Computed values

crystal	symmetry	theory	remark	net magnetic moment μ [μB per atom]
Ca8Mo15O28(AsO4)	C2	r²SCAN+U	the magnetic order is undecided	0.05
Sr4PI5	C2/m	r²SCAN	-	0.00
Ag2HgSnSeS3	Cm	HSE	-	0.00
MoAl31Bi16P16	C2	r²SCAN+rVV10	the magnetic order is undecided	0.05
2H-SnS2	P-3m1	rev-vdW-DF2	-	0.00
MgB2C2	Pnnm	HSE	-	0.00
Ti4Mo2Si5	Ibam	r²SCAN	-	0.00
Zr5Te8	R-3m	r²SCAN+rVV10	-	0.00